First-principles data

r²SCAN predicts that tetragonal Pd12AgSn3 [No. 123] has an average interband ε₂ between 800 and 2500 nm of 51. r²SCAN predicts that orthorhombic Sc2NiCuGa4 [No. 38] has an average interband ε₂ between 800 and 2500 nm of 30. r²SCAN gives tetragonal Zr2Pt9In [No. 123] an average interband ε₂ between 800 and 2500 nm of 27. r²SCAN gives orthorhombic La2Ge5 [No. 65] an average interband ε₂ between 800 and 2500 nm of 40.